Computed values

formula  space group  case  theory  result
SnPtS4  P2/m  sheet, 1 layer  PBE+D3(BJ)  electron affinity 4.9 eV
trigonal zirconium ditelluride (ZrTe2)  #164  two-dimensional (2D) nanosheet, 4-layer  PBEsol  calculated band gap 0.0 eV
monoclinic Pb3ZrTi2O9  #6  -  MACE-MPA-0 (machine-learned potential)  volume 15 Å³ per atom
hexagonal potassium phosphide (K3P)  #194  (0001) face, 14.6 Å thick film  LDA  surface energy 0.3 J/m²